Simulation summary

r2SCAN+rVV10 predicts that a surface Ta atom (bonded to 3 N, and to O and Mo of the adsorbate; level with the adsorbate-free surface's top heavy atom; one of 2 alike) beside reacted MoO2Cl2 (split into ClMo (on Ta), 2 × O (on Ta) and Cl (on Ta)) on bare θ-TaN(0001), ending in Ta (coverage 1.12 per nm²) (remark: the surface is metastable, as it has a lower form; other products may be lower) has a smallest bonded Ta–N distance of 2.25 Å, a longest Ta–N bond of 2.27 Å, a length of the Ta-O bond to the adsorbed species of 2.05 Å and a length of the Ta-Mo bond to the adsorbed species of 2.57 Å.